Ti2RhNiSb2 [R3m] | vdW-DF-cx | density of states within about 0.4 eV of the Fermi level: 0.970 states/eV per atom
zeta′-Au5Sn, substitutional Zr impurity at the Sn site (ZrSn), 1 in 4 | DFT-r2SCAN | density of states within about 0.4 eV of the Fermi level: 0.319 states/eV per atom
CaPt3Ga2 [P6/mmm] | DFT-r2SCAN (remark: doubtful) | density of states within about 0.4 eV of the Fermi level: 0.231 states/eV per atom
In5Sn6 [C2/m] | DFT-PBEsol | density of states within about 0.4 eV of the Fermi level: 0.493 states/eV per atom
Pd5HgSe [P4/mmm] | DFT-r2SCAN | density of states within about 0.4 eV of the Fermi level: 0.351 states/eV per atom
MnGa2SbO8 [Cmmm], substitutional Zn impurity at the Ga site (ZnGa), 1 in 4 | HISS (remark: doubtful: the cell isn't fully relaxed) | density of states within about 0.4 eV of the Fermi level: 0.055 states/eV per atom | spin polarisation near the Fermi level: 100 % | net spin moment of the cell: 3 μB | largest spin moment on one atom: 2.763 μB
LaNiBi [P6_3/mmc], substitutional P impurity at the Bi site (PBi), 1 in 12 | r2SCAN+rVV10 | density of states within about 0.4 eV of the Fermi level: 0.479 states/eV per atom
Zr3C2Sn MAX phase, substitutional Sc impurity at the Zr site (ScZr) (3-fold site), 1 in 18 | DFT-PBEsol | density of states within about 0.4 eV of the Fermi level: 0.250 states/eV per atom
Co7Pd4Ni5 [Pmm2], substitutional Fe impurity at the Ni site (FeNi) (next to 2 Co, 8 Ni and 2 Pd), 20% Fe | BLYP | density of states within about 0.4 eV of the Fermi level: 1.041 states/eV per atom | spin polarisation near the Fermi level: -66.08 % | net spin moment of the cell: 18.48 μB | largest spin moment on one atom: 2.616 μB
Ti5Si [Cmmm], substitutional Mo impurity at the Ti site (MoTi) (site 1 of 3), 1 in 30 | WC | density of states within about 0.4 eV of the Fermi level: 1.312 states/eV per atom
1T-SiTe2, substitutional Pb impurity at the Si site (PbSi), 1 in 9 | HSE06+D3(BJ) | density of states within about 0.4 eV of the Fermi level: 0.320 states/eV per atom
α-Ta2C [P-3m1], substitutional Zr impurity at the Ta site (ZrTa), 1 in 18 | r2SCAN+SOC | density of states within about 0.4 eV of the Fermi level: 0.251 states/eV per atom
LaAl2Sn2 [Fmmm] | DFT-HSE06 | density of states within about 0.4 eV of the Fermi level: 0.576 states/eV per atom
Ta2NbN3 [P6_3/mmc] | mBEEF | density of states within about 0.4 eV of the Fermi level: 0.263 states/eV per atom
RuPd2NiGe2 [P4_2/nmc] | DFT-r2SCAN | density of states within about 0.4 eV of the Fermi level: 0.730 states/eV per atom
perovskite YTiO3 | DFT-PBEsol | density of states within about 0.4 eV of the Fermi level: 0.390 states/eV per atom | spin polarisation near the Fermi level: 64.10 %
Ti2AlO [P6_3/mmc], neutral vacant Ti site (VTi), 32-atom cell | DFT-r2SCAN | density of states within about 0.4 eV of the Fermi level: 0.569 states/eV per atom
ScHfIrPd [F-43m], neutral Hf-on-Pd antisite, 32-atom cell | r2SCAN+D3(BJ) | density of states within about 0.4 eV of the Fermi level: 0.727 states/eV per atom
ScAs [P6_3/mmc], neutral vacant Sc site (VSc), 32-atom cell | DFT-PBEsol | density of states within about 0.4 eV of the Fermi level: 0.303 states/eV per atom
SrLaAg2Ge2 [P-3m1] | BLYP | density of states within about 0.4 eV of the Fermi level: 0.645 states/eV per atom
Nb8ReN9 [R3m], far pair | DFT-PBEsol | density of states within about 0.4 eV of the Fermi level: 0.297 states/eV per atom
Co4ZnGa3 [P4/mmm], neutral antisite Ga on the Co sublattice (GaCo) (next to 4 Ga and 4 Zn), 32-atom cell | DFT (LDA) | density of states within about 0.4 eV of the Fermi level: 0.587 states/eV per atom | largest spin moment on one atom: 0.001 μB
AuCu5Zn2 [Pbam] | mBEEF | density of states within about 0.4 eV of the Fermi level: 0.277 states/eV per atom
Mo3VS6Se2 [Cm], neutral vacant Se site (Va_Se) (site 2 of 2), 24-atom cell | r2SCAN+D3(BJ) | density of states within about 0.4 eV of the Fermi level: 0.333 states/eV per atom
PdAuAgIn [P4_2/mmc] | DFT-PBEsol | density of states within about 0.4 eV of the Fermi level: 0.369 states/eV per atom
Pt5Se3S [P1] | GFN1-xTB (tight binding) | density of states within about 0.4 eV of the Fermi level: 0.376 states/eV per atom
D019 Fe3Ga, substitutional Co impurity at the Fe site (CoFe), 1 in 18 | DFT-r2SCAN | density of states within about 0.4 eV of the Fermi level: 0.589 states/eV per atom | spin polarisation near the Fermi level: -41.88 % | net spin moment of the cell: 44.15 μB | largest spin moment on one atom: 2.709 μB
Y3Ru3Ga8 [C2/m] | DFT-HSE06 | density of states within about 0.4 eV of the Fermi level: 0.384 states/eV per atom
Zr4Ru7Si6 [Im-3m] | OFR2 | density of states within about 0.4 eV of the Fermi level: 0.645 states/eV per atom
Pt, Mo substitutional (MoPt), 1 in 27 | DFT-r2SCAN | density of states within about 0.4 eV of the Fermi level: 1.304 states/eV per atom
BaMgAu2Zn2 [C2/m] | r2SCAN+D3(BJ)-ATM | density of states within about 0.4 eV of the Fermi level: 0.426 states/eV per atom
FeCu3O6 [Cmmm], substitutional N impurity at the O site (NO) (4-fold site), 1 in 18 | DFT-PBEsol (remark: not the ground state) | density of states within about 0.4 eV of the Fermi level: 0.582 states/eV per atom | spin polarisation near the Fermi level: 7.36 % | net spin moment of the cell: 7.945 μB | largest spin moment on one atom: 2.788 μB